DFT results

La2Rh5B4 (Fmmm), (010) surface / PET-MAD / non-dissociative N2 adsorption energy for structures optimised and evaluated with a machine-learning interatomic potential: -2.38 eV